Calculated properties

[PBEsol] CdHgZn3S5 (R3m), -1.5% biaxial strain in the (11-20) plane: unit-cell parameter c = 47.94 Å, crystal density = 5.252 g/cc, average nearest-neighbor distance = 2.358 Å, shortest Zn–neighbor distance in the first coordination shell = 2.298 Å, maximum distance from Zn to its first-shell neighbors = 2.366 Å, perpendicular strain ε⊥ along the (112̄0) normal = 1.596 %
[PBE] MoPdGe (P-62m), +3% biaxial strain in the (10-10) plane: unit-cell parameter c = 4.051 Å, crystal density = 9.574 g/cc, average nearest-neighbor distance = 2.509 Å, shortest Ge–neighbor distance in the first coordination shell = 2.398 Å, maximum distance from Ge to its first-shell neighbors = 2.710 Å, perpendicular strain ε⊥ along the (101̄0) normal = -3.054 %
[PBE+D3(BJ)] NbSn₃Se₈ (P6̄m2, hexagonal), uniaxial [112̄0] strain of +1.2%: unit-cell parameter c = 23.42 Å, crystal density = 6.365 g/cc, average nearest-neighbor distance = 2.735 Å, shortest Se–neighbor distance in the first coordination shell = 2.649 Å, maximum distance from Se to its first-shell neighbors = 2.791 Å, mean transverse normal strain = -0.332 %
[PBE] Nb5C2N3 (R-3m), +0.5% biaxial strain in the (10-10) plane: unit-cell parameter c = 38.99 Å, crystal density = 7.947 g/cc, average nearest-neighbor distance = 2.205 Å, shortest C–neighbor distance in the first coordination shell = 2.183 Å, maximum distance from C to its first-shell neighbors = 2.193 Å, perpendicular strain ε⊥ along the (101̄0) normal = -0.380 %